First-principles data

La2Ru3CoAl4 in P-4m2; r²SCAN; formation energy: -0.44 eV per atom
chalcopyrite CdSnP$_{2}$ in I$\bar{4}$2d, (001) biaxial strain, ε = +3%; SevenNet-l3i5 (machine-learned potential); energy relative to the unstrained cell: 10.03 meV/atom; mean in-plane stress, positive in tension: 1.994 GPa
U2NiZnSn2 in P-6m2, +1% biaxial strain in the (0001) plane; HSE06; magnetic moment: 1.02 μB per atom
SrPd$_{5}$Ga$_{2}$ in Immm, (100) biaxial strain, ε = +2.4%; r²SCAN+D3(BJ); density of states within about 0.2 eV of the Fermi level: 0.302 states/eV per atom
Hf$_{3}$ZrO$_{8}$ in Amm2, +3% (001) biaxial strain, out-of-plane dimension fixed; TM; calculated band gap: 3.97 eV
Mg2Al2Se5 in P-3m1; SCAN+rVV10; electron effective mass: 0.21 electron masses
HfNb$_{3}$C$_{2}$P$_{2}$ in P3m1; AM05; volume: 13.7 Å³ per atom
C$_{6}$H$_{10}$S$_{6}$ in C2, pressurized to 6 GPa; r²SCAN+D4; volume: 10.3 Å³ per atom